Calculated properties

Pd-Ag compound Pd₄Ag₃ (I4/mmm), (101) surface plane, film 8.3 angstroms in thickness; PET-OMat-S (machine-learned potential); specific surface energy: 1.27 J/m^2
NiSbAs(010) surface (Pmn2₁), film 9.8 angstroms in thickness; HSE06 hybrid DFT (remark: doubtful: it includes the strain energy of another functional's geometry); specific surface energy: 1.04 J/m^2
indium aluminum phosphide (In₂AlP₃) (Cmc2₁), (010) surface plane, film 10.5 angstroms in thickness; r2SCAN meta-GGA; specific surface energy: 0.66 J/m^2
Fe-Pt-Ni compound Fe₄Pt₃Ni (P4/mmm), (110) surface plane, film 9.4 angstroms in thickness; DFT (PBEsol); specific surface energy: 2.49 J/m^2